First-principles data

Task: estimate the r2SCAN+D3(BJ) result for the point defect Cu(Ga) in GaS (R3̄m) (site fraction 1/14).
Answer: substitution energy 1.72 eV

Task: estimate the MACE-MPA-0 (machine-learned potential) result for the point defect Co(Rh) in AuRhV₃ (I4mm) (site fraction 1/5).
Answer: substitution energy 0.55 eV

Task: estimate the DFT-LDA result for the point defect Ge(In) (next to 3 As and 1 Sb) in Al₆In₂AsSb₇ (P3m1) (site fraction 1/6) (remark: doubtful: it includes the strain energy of another functional's geometry).
Answer: substitution energy 1.14 eV

Task: estimate the DFT (PBEsol) result for Al substituting for Si (site 2 of 5) in Ge6Si5C (Pmm2) (1 in 20).
Answer: substitution energy -0.31 eV

Q: What does DFT (PBEsol) give for the point defect Cl(S) (site 2 of 3) in GaInS₃ (P6₁) (site fraction 1/18)?
A: The substitution energy is 0.47 eV.

Task: estimate the vdW-DF3-opt2 result for the point defect Cs(Rb) in CuRbO₂ (C2/c) (site fraction 1/8).
Answer: substitution energy 0.01 eV

Q: What does HSE06+D3(BJ) give for Nb substituting for Ta in TaWS4 (Pmmn) (1 in 4) (remark: doubtful: it includes the strain energy of another functional's geometry)?
A: The substitution energy is 0.04 eV.

Task: estimate the r2SCAN meta-GGA result for As substituting for Sb in Mg3Pd4Sb (R-3m) (1 in 4).
Answer: substitution energy 0.46 eV